Simulation summary

Q: What does r2SCAN give for tetragonal Fe1 Ru1 Ti2 in P4/mmm?
A: The shear modulus is 102 GPa, the Young's modulus is 258 GPa, the Poisson ratio is 0.26, the density is 7.63 g/cm³, the hydrostatic bulk modulus is 183 GPa and the universal anisotropy index is 0.38.

Task: estimate the r2SCAN+rVV10 result for monoclinic C3H9Br3P2 in P2_1/c.
Answer: shear modulus 5.5 GPa, Young's modulus 14.2 GPa, Poisson ratio 0.30, density 2.50 g/cm³, hydrostatic bulk modulus 11.4 GPa and universal anisotropy index 2.5

Q: What does r2SCAN give for monoclinic Ni1 P4 V3 in Pm?
A: The shear modulus is 103 GPa, the Young's modulus is 244 GPa, the Poisson ratio is 0.18, the density is 5.26 g/cm³, the hydrostatic bulk modulus is 124 GPa and the universal anisotropy index is 0.48.

Task: estimate the r2SCAN result for LiIrIn2 in Fm-3m.
Answer: shear modulus 42.5 GPa, Young's modulus 114 GPa, Poisson ratio 0.34, density 10.5 g/cm³, hydrostatic bulk modulus 118 GPa and universal anisotropy index 3.1